Calculated properties

With r2SCAN, we obtain for FeCoIr4 (Cmc21) a Fermi-level density of states g(EF) in the presence of SOC of 0.98 per eV per atom and a cohesive energy per atom with spin-orbit coupling (SOC) of 5.81 eV atom⁻¹. Calculations on Ag₆MnBr₁₂ (R-3, rhombohedral) with r2SCAN+U+rVV10 yield a zz component of the Ag electric-field-gradient tensor in its principal axis system of -3.29 ×10²¹ V/m², a η of the EFG at Ag of 0.57, a zz component of the Mn electric-field-gradient tensor in its principal axis system of 0.14 ×10²¹ V/m², a η of the EFG at Mn of 0.00, an abs(CQ) for Mn of 1.09 MHz and a position of the highest-frequency peak in the manganese NQR spectrum of 0.328 MHz.